## 6-atom Au cluster on α-SiO2(101) (cristobalite) with a surface F density of 4.9 nm⁻², lowest-energy structure found, unreacted with the surface
HSE06+D3(BJ)//r2SCAN+rVV10 results
remark: the same calculation in r2SCAN+rVV10 missed its lab check; the flat form isn't level
binding energy per atom against isolated adatoms (positive if bound): 1.77 eV
binding energy per atom against free atoms (positive if bound): 2.02 eV
energy to split into adsorbed clusters of 4 and 2 atoms: 2.84 eV